crystal, system, method, remark, result
wurtzite Al0.67Sc0.33N containing 12.5 at.% yttrium relative to total cations, "0 GPa, one Al26Sc16Y6N48 quasirandom supercell, spatially uniform +P to −P switching through P6_3/mmc", DFT-PBEsol, -, Psp (half the switching charge along c) 91.4 μC cm⁻²
Mg substituting for one Si atom at a depth of 3.0 Å in Si-terminated NiSi2(111), -, r²SCAN+rVV10 on rescaled rev-vdW-DF2 geometries, the same calculation in rev-vdW-DF2 missed its lab check on pure metals, "substitution energy of Mg for Si relative to bulk Mg and bulk Si -0.43 eV; seg. energy (ref. like site at depth 4.6 Å, negative favors this site) -0.10 eV"
"Sn(OH)3-OSi(OH)3 + OH⁻ reaction in water (Sn–O bond breaking, Sn silicate cluster model)", "hydrolysis reaction, 3 additional explicit waters, etchant concentration 1 mol/L", ωB97M-V/SMD//B3LYP-D4, "this method missed its lab check; no saddle was found, so a constrained structure stands in for it; includes the metal's uptake of water; the metal may hold too few waters; forms with a further bridge, which can be much lower, were left out", TS electronic energy relative to free reactants (Sn-O bond breaking) -156.0 kJ/mol
wurtzite Al0.75Sc0.25N with substitutional Hf (8.33% of cations) and substitutional C (8.33% of anions), "no applied stress, one SQS realization with cell contents Al32Sc12Hf4C4N44", DFT-PBEsol, the same calculation in r2SCAN+rVV10 missed its lab check, high-frequency dielectric constant perpendicular to the c axis 5.77; high-frequency dielectric constant parallel to the c axis 6.35
surface reaction SiH_ad → H_ad + Si_ad on the Ni termination of δ-Ni2Si(100) (unit cell with b < a < c), -, optB88-vdW//rev-vdW-DF2, not checked against measurements; the surface itself rearranges, "surface reaction energy ΔE, each adsorbate in its own cell 0.01 eV"
gaseous Ir(NMe2)2⁺, "triplet, cation of: bis(dimethylamido)iridium", ωB97M-V//ωB97X-D3(BJ), "the singlet is spin-contaminated, so the true gap is probably about twice this; a ground state's spin is unsure", triplet-to-singlet electronic energy change 0.06 eV
amorphous phase of InGaZnO4 (270 K/ps quench), "O atom (bonded to 2 In and 1 Ga at 1.82 to 2.18 Å), quenched sample no. 1, free of defects", HSE06 on r²SCAN geometries, such values missed their lab check; a learned potential made the glass, C_Q (e²qQ/h) of ¹⁷O 6.15 MHz
gas-phase ion-pair dissociation e⁻ + InBr2 → InBr⁺ + Br⁻ + e⁻, -, CCSD(T)//ωB97X-D3(BJ), not checked against measurements, thermodynamic threshold energy at 0 K 7.35 eV
gaseous MnCl2, name: manganese dichloride, ωB97X-D3(BJ), -, Hirshfeld atomic charge of Mn 0.56 e; per-atom Cl Hirshfeld charge -0.28 e; Mn Hirshfeld spin population 4.76; Hirshfeld spin on each Cl 0.12
gaseous Si2HCl5⁻, "doublet, anion of: pentachlorodisilane", ωB97X-D3(BJ), -, zero-point vibrational energy (ZPVE) 0.469 eV; lowest vibrational frequency in the harmonic approximation 25 cm^-1; maximum harmonic vibrational wavenumber 2200 cm^-1
perovskite SrTiO3, "(001) film at 0% biaxial strain, space group Cc", DFT-PBEsol, not checked against measurements; its symmetry isn't settled, energy of the strained cell relative to the stress-free cell -0.3 meV per formula unit; average in-plane stress (tensile positive) 0.0 GPa
oxygen vacancy near the a-HfO2/a-InGaZn4O7 interface, "1.0 Å into the amorphous HfO2 from interface 1, total charge 0, reaction: the O vacancy + H2 → 2 H on its cations", r²SCAN + harmonic transition-state theory, one path at one site in one model; only H's modes are counted; no tunnelling; not checked against measurements, forward H/D kinetic isotope effect at 125 °C 1.8; forward H/D kinetic isotope effect at 400 °C 1.8; H/D KIE for the reverse step at 125 °C 1.3; H/D KIE for the reverse step at 400 °C 1.3
amorphous indium gallium zinc oxide with an atomic ratio of In:Ga:Zn = 2:2:1, "O atom (bonded to 1 In, 2 Ga and 1 Zn; 2.80 Å from the defect) at interstitial H (charge +1; as a hydroxyl; nearest metals Ga at 2.3 Å, Ga at 2.5 Å, Ga at 2.6 Å, In at 2.7 Å and In at 3.5 Å)", HSE06 on r²SCAN geometries, such values missed their lab check; a learned potential made the glass; includes a lasting rearrangement of the glass, C_Q (e²qQ/h) of ¹⁷O -3.36 MHz
"transfer of C2H5 from adsorbed Ru(C2H5) to the Ru(10-11) surface, leaving a Ru adatom", -, rev-vdW-DF2, this method missed its lab check; an earlier saddle may be higher, transition-state energy relative to the adsorbed reactant 0.54 eV
"t-HfO2 (100) slab in vacuum (P42/nmc, 8 cation layers)", "indexed in a 3.6 × 3.6 × 5.2 Å basis, double-sided H2O adsorption, 4 per side per 37 Å² cell", r²SCAN on r²SCAN+rVV10 geometries, not checked against measurements, parent bulk phase energy with the monoclinic (P21/c) bulk set to zero 147.5 meV per cation
"dried non-crystalline SiO2 with strained, surface-exposed Si and free OH at an areal density of 1.4 nm⁻²", "C atom (in CH3; bonded to 3 H, and to Si of the surface) of reacted InMe3 (split into C2H6In (on O) and CH3 (on Si)), surface concentration Γ = 0.69 nm⁻²", r²SCAN on r²SCAN+rVV10 geometries, "one small patch, and a learned potential made the glass; the surface is metastable, as it has a lower form; other products may be lower", "C Bader charge (ground state) -0.81 e; Bader charge of C with the core hole (hole charge included) -1.41 e; number of electrons gained by the adsorbate on core-hole formation from Bader analysis, which overestimates the charge transfer 0.20"